We ran PBEsol on Ru_3 cluster on the clean m-WO₃(001) surface (most stable cluster geometry obtained, surface reaction not included) (remark: the same calculation in r2SCAN+rVV10 missed its lab check; an atom lies within the surface; may include a change of the surface itself) and found that its energy to detach one atom as an isolated adatom is 0.36 eV.

We ran rev-vdW-DF2 on a cluster of 3 Nb atoms on the bare GaN(101̄0) surface (most stable cluster geometry obtained, surface reaction not included) (remark: the same calculation in r2SCAN+rVV10 missed its lab check; the intact adatom is only metastable; rests on an intact structure that is metastable against reacting with the surface; the flat form isn't level) and found that its energy to detach one atom as an isolated adatom is 0.75 eV.

When Pd6 cluster on Ti(0001) (most stable cluster geometry obtained, surface reaction not included) is calculated with r²SCAN+rVV10 (remark: this method missed its lab check; a larger cell may hold a lower, longer shape; the slab's magnetism may be an artefact), the energy to detach one atom as an isolated adatom is 0.42 eV and the energy to split into adsorbed clusters of 4 and 2 atoms is 0.54 eV.

We ran r²SCAN+rVV10 on a 6-atom Nb nanocluster on the (101) face of α-cristobalite SiO₂ carrying 2.4 Me3SiO groups/nm² and 2.4 OH groups/nm² (most stable cluster geometry obtained, surface reaction not included) (remark: this method missed its lab check; an atom lies within the surface; may include a change of the surface itself; rests on an intact structure that is metastable against reacting with the surface; the program warned about an electronic state) and found that its energy to detach one atom as an isolated adatom is 4.07 eV.